At the r2SCAN level, Hf$_2$WTiC$_4$ (hafnium tungsten titanium carbide) (R3m) shows a density of states within about 0.4 eV of the Fermi level of 0.231 states/eV per atom. At the r2SCAN level, Sb$_\text{Si}$ in Mn$_2$AlSi (manganese aluminum silicide) (P4/mmm) (1 in 8) shows a density of states within about 0.4 eV of the Fermi level of 0.750 states/eV per atom, a spin polarisation near the Fermi level of -77.71 %, a net spin moment of the cell of 20.84 μB and a largest spin moment on one atom of 1.577 μB. According to HISS, Ti$_7$WSn$_2$C$_4$P$_2$ (Aem2) (far pair) (remark: doubtful: it includes the strain energy of another functional's geometry) has an interaction energy of the pair (negative for attraction) of 0.247 eV. At the HSE06 level, NbMo$_2$CrN$_2$ (niobium molybdenum chromium nitride) (P4mm) (remark: doubtful) shows a magnetic moment of 0.33 μB per atom. According to PBEsol, the (001) facet of Ba$_2$AuSe (barium gold selenide) (Cmcm) (11.8 Å film) has a work function of 2.30 eV. According to r2SCAN+SOC, the (001) facet of Cs$_2$HgBr (cesium mercury bromide) (Cmcm) (10.3 Å film) has a computed band gap of 0.00 eV. According to TPSS, neutral C$_\text{i}$ in rocksalt scandium nitride (32-atom cell, N-rich) (remark: doubtful: it includes the strain energy of another functional's geometry) has a formation energy of 5.61 eV. According to N12, Ba$_2$SrB$_2$O$_6$ (C2/m) has a volume of 14.4 Å³ per atom.